{"formula": "amorphous SiO2 surface with OH at an areal density of 4.1 nm⁻²", "case": "N atom (in a molecule with no bond to the surface; bonded to 2 C and Si; accepting an H bond from O) of intact adsorbed SiMe3(NMe2), adsorption density 0.69 nm⁻²", "xc": "r2SCAN ΔSCF on r2SCAN+rVV10 geometries", "remark": "not checked against measurements; one small patch, and a learned potential made the glass; the surface is metastable, as it has a lower form", "N 1s core-level shift (CLS) from the N site with 2 C and one Si as nearest neighbors in an isolated DMATMS molecule [eV]": 0.77, "initial-state N 1s CLS (ref.: N bonded to 2 C and Si in gas-phase DMATMS) [eV]": 1.50, "N 1s binding energy shift due to final-state screening (reference: nitrogen attached to 2 C and one Si in an isolated SiMe3(NMe2) molecule) [eV]": -0.73}
{"formula": "baddeleyite-type HfO2", "case": "complex formed by an oxygen vacancy defect and a nitrogen-for-oxygen substitution, charge +1, on the O site with 3 Hf at 2.04 to 2.14 Å and the O site with 4 Hf at 2.14 to 2.25 Å, atom: N with 4 Hf at 2.07 to 2.29 Å and 1 O at 2.64 Å, part of the defect", "xc": "PBEsol ΔSCF on r2SCAN geometries", "remark": "such values missed their lab check", "N 1s core-level binding energy shift relative to substitutional N on the O site in charge state -1 [eV]": 0.89}